Computed values

Compound	Symmetry	Theory	Result
Sr₂Ga₃ intermetallic	#63	PET-OMAD-S (machine-learned potential)	shear modulus (Hill average) 22.12 GPa; Young's modulus (Hill average) 54.46 GPa; Poisson's ratio (Hill average) 0.231; longitudinal speed of sound in a polycrystal 3.663 km/s; transverse speed of sound in a polycrystal 2.166 km/s; elastic Debye temperature 237.9 K
BaPdO3	P63mc	SevenNet-0 (machine-learned potential)	shear modulus (Hill average) 22.76 GPa; Young's modulus (Hill average) 59.42 GPa; elastic constant C11 101.3 GPa; elastic constant C12 41.13 GPa; elastic constant C13 23.22 GPa; elastic constant C33 84.88 GPa
full-Heusler TiRu₂Si	-	r2SCAN	shear modulus (Hill average) 149.0 GPa; Young's modulus (Hill average) 376.7 GPa; elastic constant C11 498.8 GPa; elastic constant C12 149.4 GPa; elastic constant C44 134.0 GPa; Poisson's ratio (Hill average) 0.264
calcium gold phosphide (CaAu₄P₂)	#136	PET-MAD-S 1.6 (machine-learned potential)	shear modulus (Hill average) 16.61 GPa; Young's modulus (Hill average) 46.99 GPa; elastic constant C11 116.7 GPa; elastic constant C12 93.90 GPa; elastic constant C13 71.99 GPa; elastic constant C33 121.4 GPa